According to transition-state theory on optB88-vdW//r2SCAN+rVV10, the reaction O-H* + MoOF4 → O-MoOF3* + HF on hydroxylated (1̄11) surface of monoclinic ZrO₂, with 4.5 bridging OH groups per nm² (in-plane cell area 1.33 nm², pressure of the gas 10 Pa) (remark: r2SCAN+rVV10 missed its lab check on sticking probabilities; a lower path may exist) has a common logarithm of the rate coefficient for the reverse process (per second) at 250 °C of 3.9 and a log10 of the reaction probability per impingement at T = 250 °C of 0.0.

At the transition-state theory on r2SCAN+rVV10 level, the reaction HfCl4 → HfCl3* + Cl* at a full inhibitor layer of methanethiol (bound by MeSH → CH3S* + ½ H2; 8.1 per nm²) on pristine W(110) (in-plane cell area 1.48 nm², pressure of the gas 10 Pa) (remark: not checked against measurements; a product has no bond to the surface, and might desorb; other bonds change too; the inhibitors move aside, over an unknown barrier; with estimated vibrations) shows a common logarithm of the rate coefficient for the reverse process (per second) at 250 °C of 11.5.

According to transition-state theory on HSE06-D3(BJ)//r2SCAN+rVV10, the reaction O-H* + SiH3(nBu) → O-SiH2(nBu)* + H2 (SiH3(nBu) = butylsilane) on amorphous Al₂O₃ with 7.2 OH/nm² (in-plane cell area 1.11 nm², pressure of the gas 10 Pa) (remark: r2SCAN+rVV10 missed its lab check on sticking probabilities; a higher saddle may lie on the way; one patch of a glass that a learned potential made; the slab has a lower form) has a common logarithm of the rate coefficient for the reverse process (per second) at 250 °C of -2.0 and a log10 of the reaction probability per impingement at T = 250 °C of -6.5.

At the transition-state theory on optB88-vdW//r2SCAN+rVV10 level, the reaction N-H* + Mo(NMe2)4 → N-Mo(NMe2)3* + HNMe2 (Mo(NMe2)4 = tetrakis(dimethylamido)molybdenum) at a full inhibitor layer of acetylacetone (enol) (bound by Hacac + NH2* → C5H7O2* + NH3; 3.4 per nm²), less one molecule per cell, on NH₂/NH-terminated amorphous Si₃N₄ (4.3 NH₂/nm², 4.3 NH/nm²) (in-plane cell area 1.16 nm², pressure of the gas 10 Pa) (remark: not checked against measurements; its edge-sharing tetrahedra may be unusually reactive; its electronic state is in doubt; one patch of a glass that a learned potential made; the slab has a lower form; with estimated vibrations) shows a common logarithm of the rate coefficient for the reverse process (per second) at 250 °C of 3.1.

At the transition-state theory on r2SCAN+rVV10 level, the reaction O-H* + Ru(tmm)(CO)3 → O-Ru(CO)3(tmm·H)* (Ru(tmm)(CO)3 = tricarbonyl(trimethylenemethane)ruthenium) at a full inhibitor layer of bis(dimethylamino)dimethylsilane (bound by SiMe2(NMe2)2 + H* → SiC4H12N* + C2H7N; 1.9 per nm²), less one molecule per cell, on disordered RuO2 layer on Ru(0001), with 3.8 OH per nm² (a model of ruthenium's native oxide) (1.57 nm² cell, gas at 10 Pa) (remark: not checked against measurements; from a constrained structure, not a true saddle; one patch of a glass that a learned potential made; other bonds change too; the true top may be higher; with estimated vibrations) shows a common logarithm of the rate coefficient for the reverse process (per second) at 250 °C of 2.3.

According to transition-state theory on optB88-vdW//r2SCAN+rVV10, the reaction [C2H3O2]* + HfCl4 → Cl* + [C2H3O2]HfCl3* at a full inhibitor layer of acetic acid (bound by AcOH → C2H3O2* + ½ H2; 6.8 per nm²) on pristine Co(0001) (in-plane cell area 1.47 nm², pressure of the gas 10 Pa) (remark: not checked against measurements; from a constrained structure, not a true saddle; the top may be a constrained point on the way into the layer; with estimated vibrations) has a common logarithm of the rate coefficient for the reverse process (per second) at 250 °C of 7.0 and a log10 of the one-way (forward) rate per site in s⁻¹ at 250 °C, with no reverse reaction of 4.1.

At the transition-state theory on r2SCAN+rVV10 level, the reaction Hf(NMe2)4 → C8H23HfN4* + H* (by C-H scission, on the surface's metal atoms; Hf(NMe2)4 = tetrakis(dimethylamido)hafnium) at a full inhibitor layer of pyridine (bound by pyridine → C5H4N* + ½ H2; 4.5 per nm²), less one molecule per cell, on pristine TiN(100) (in-plane cell area 1.78 nm², pressure of the gas 10 Pa) (remark: not checked against measurements; a higher saddle may lie on the way; with estimated vibrations) shows a common logarithm of the rate coefficient for the reverse process (per second) at 250 °C of 11.2 and a log10 of the reaction probability per impingement at T = 250 °C of -26.9.

At the transition-state theory on optB88-vdW//r2SCAN+rVV10 level, the reaction Ru(EtCp)* + H2 → RuH(EtCp)* + H* (with that H on an atom that held the fragment) on O-Ru(EtCp)* on amorphous TiO₂ (4.1 OH nm⁻²) formed from Ru(EtCp)2 and O-H* by EtCpH elimination (in-plane cell area 1.46 nm², pressure of the gas 10 Pa) (remark: not checked against measurements; one patch of a glass that a learned potential made) shows a common logarithm of the rate coefficient for the reverse process (per second) at 250 °C of 5.3.

At the transition-state theory on rev-vdW-DF2//r2SCAN+rVV10 level, the reaction O-H* + Hf(MeCp)2Me2 → O-Hf(MeCp)2Me* + CH4 (Hf(MeCp)2Me2 = dimethylbis(methylcyclopentadienyl)hafnium) at a full inhibitor layer of (dimethylamino)trimethylsilane (bound by SiMe3(NMe2) + H* → SiC3H9* + C2H7N; 2.5 per nm²), less one molecule per cell, on amorphous HfO2 with 6.7 OH per nm² (1.19 nm² cell, gas at 10 Pa) (remark: not checked against measurements; one patch of a glass that a learned potential made; other bonds change too; with estimated vibrations) shows a common logarithm of the rate coefficient for the reverse process (per second) at 250 °C of -16.5, an Arrhenius activation energy of the gaseous product's desorption step, 250 °C of 0.04 eV and a log10 of the desorption rate constant of the gaseous product in s⁻¹ at 250 °C of 12.5.

At the transition-state theory on rev-vdW-DF2//r2SCAN+rVV10 level, the reaction [C2F3O2]* + HfCp(NMe2)3 → NMe2* + [C2F3O2]Hf(C5H5)(NMe2)2* (HfCp(NMe2)3 = (cyclopentadienyl)tris(dimethylamido)hafnium) at a full inhibitor layer of CF3COOH (bound by CF3COOH → C2O2F3* + ½ H2; 6.1 per nm²) on pristine Cu(111) (in-plane cell area 1.48 nm², pressure of the gas 10 Pa) (remark: not checked against measurements; a surface atom is drawn up, over an unknown barrier; an unconfirmed saddle; its electronic state is in doubt; with estimated vibrations) shows a common logarithm of the rate coefficient for the reverse process (per second) at 250 °C of 6.1.

At the transition-state theory on optB88-vdW//r2SCAN+rVV10 level, the reaction O-H* + Hf(NEtMe)4 → O-Hf(NEtMe)3* + HNEtMe (Hf(NEtMe)4 = tetrakis(ethylmethylamido)hafnium) at a full inhibitor layer of acetic acid (bound by AcOH + OH* → C2H3O2* + H2O; 3.4 per nm²), less one molecule per cell, on amorphous SiO₂ with 4.1 OH/nm² (in-plane cell area 1.45 nm², pressure of the gas 10 Pa) (remark: not checked against measurements; from a constrained structure, not a true saddle; one patch of a glass that a learned potential made; the slab has a lower form; with estimated vibrations) shows a common logarithm of the rate coefficient for the reverse process (per second) at 250 °C of -1.0 and a log10 of the reaction probability per impingement at T = 250 °C of -1.0.

At the transition-state theory on optB88-vdW//r2SCAN+rVV10 level, the reaction Ru(cymene)(chd) → Ru(cymene)* + chd* (Ru(cymene)(chd) = (1,3-cyclohexadiene)(p-cymene)ruthenium) on pristine Ru(0001) (in-plane cell area 1.01 nm², pressure of the gas 10 Pa) (remark: r2SCAN+rVV10 missed its lab check on sticking probabilities; a higher saddle may lie on the way; crowded by its periodic images) shows a common logarithm of the rate coefficient for the reverse process (per second) at 250 °C of -1.9 and a log10 of the reaction probability per impingement at T = 250 °C of 0.0.